Calculated properties

DFT-PBEsol gives TiCrAlC (space group P-3m1) an electronic DOS in a window of about ±0.2 eV centered on the Fermi energy of 0.469 states/eV per atom.